Calculated properties

crystal	symmetry	functional	remark	result
Rh$_{2}$CdMgGe	Cm	DFT-PBEsol	-	electronic DOS in a window of about ±0.4 eV centered on the Fermi energy 0.426 states/eV per atom; ω$_{max}$(Γ) of the simulation cell 323.9 1/cm; E$_{mix}$ (ref. Mg$_{2}$Rh$_{2}$Ge and Cd$_{2}$Rh$_{2}$Ge, both Immm) -7.942 meV per atom
Al$_{2}$PtRu	P4/mmm	DFT-r2SCAN	-	electronic DOS in a window of about ±0.4 eV centered on the Fermi energy 0.172 states/eV per atom; ω$_{max}$(Γ) of the simulation cell 352.6 1/cm; E$_{mix}$ (ref. RuAl and PtAl, both Pm-3m) -161.8 meV per atom
NiCo$_{2}$FeB$_{2}$	Fmm2	AM05	-	electronic DOS in a window of about ±0.4 eV centered on the Fermi energy 1.004 states/eV per atom; spin polarization ratio near the Fermi energy -48.35 %; largest on-site spin moment 1.954 μ_B
Ti$_{2}$HfS$_{3}$Se$_{2}$Te	Cm	r2SCAN+D3(BJ)	-	electronic DOS in a window of about ±0.4 eV centered on the Fermi energy 0.290 states/eV per atom; ω$_{max}$(Γ) of the simulation cell 335.4 1/cm; E$_{mix}$ (ref. Hf$_{3}$S$_{3}$Se$_{2}$Te and Ti$_{3}$S$_{3}$Se$_{2}$Te, both Cm) 1.255 meV per atom
Nb3MoS8	R3m	rev-vdW-DF2	-	electronic DOS in a window of about ±0.4 eV centered on the Fermi energy 0.638 states/eV per atom
WV$_{2}$	C2/m	DFT-r2SCAN	-	electronic DOS in a window of about ±0.4 eV centered on the Fermi energy 1.119 states/eV per atom; ω$_{max}$(Γ) of the simulation cell 309.6 1/cm
TaN	P-62m	DFT-PBEsol	-	electronic DOS in a window of about ±0.4 eV centered on the Fermi energy 0.120 states/eV per atom
ZnCaSi	Cmcm	optB88-vdW	-	electronic DOS in a window of about ±0.4 eV centered on the Fermi energy 0.280 states/eV per atom
ZrTaSi2Te2	Imma	r2SCAN+rVV10	-	electronic DOS in a window of about ±0.4 eV centered on the Fermi energy 0.299 states/eV per atom; E$_{mix}$ (ref. TaSiTe and ZrSiTe, both P4/nmm) 7.869 meV per atom
Y3Co2Ni	P4/mmm	mBEEF	-	electronic DOS in a window of about ±0.4 eV centered on the Fermi energy 0.516 states/eV per atom; spin polarization ratio near the Fermi energy 7.91 %; largest on-site spin moment 1.422 μ_B
Pd$_{8}$NbZr$_{3}$	C2/m	DFT (LDA)	-	electronic DOS in a window of about ±0.4 eV centered on the Fermi energy 0.534 states/eV per atom
Fe$_{4}$AsP	Imma	rev-vdW-DF2	not the ground state	electronic DOS in a window of about ±0.4 eV centered on the Fermi energy 1.061 states/eV per atom; spin polarization ratio near the Fermi energy -42.50 %; largest on-site spin moment 1.774 μ_B
TaNb2Os3Rh6	C2/m	DFT-r2SCAN	-	electronic DOS in a window of about ±0.4 eV centered on the Fermi energy 0.662 states/eV per atom; ω$_{max}$(Γ) of the simulation cell 236.6 1/cm; E$_{mix}$ (ref. TaOsRh$_{2}$ and NbOsRh$_{2}$, both P4/mmm) -0.097 meV per atom
InScHf$_{6}$N$_{2}$	Amm2	DFT-PBEsol	-	electronic DOS in a window of about ±0.4 eV centered on the Fermi energy 0.625 states/eV per atom; ω$_{max}$(Γ) of the simulation cell 586.7 1/cm; E$_{mix}$ (ref. Hf$_{3}$InN and Hf$_{3}$ScN, both Cmcm) 26.32 meV per atom
Mo$_{3}$TaTi	Fmm2	DFT-r2SCAN	-	electronic DOS in a window of about ±0.4 eV centered on the Fermi energy 0.852 states/eV per atom
Al$_{3}$ZnY$_{2}$	P6$_{3}$/mmc	WC	-	electronic DOS in a window of about ±0.4 eV centered on the Fermi energy 0.640 states/eV per atom